Computed values

Calculations on ilmenite NiTiO3 (space group R-3) (+4.5% uniaxial strain along [1-100]) with PBEsol+SOC (remark: not the ground state) yield a calculated energy gap of 0.73 eV.